First-principles data

With DFT-r2SCAN, we obtain for VFe3B4 (P21/m, no. 11) a mass per unit volume of 6.51 g/cc, an energy relative to competing phases of 40 meV/atom, a cohesive energy E_c of 5.84 eV atom⁻¹ and a D(E_F) of 0.42 per eV per atom.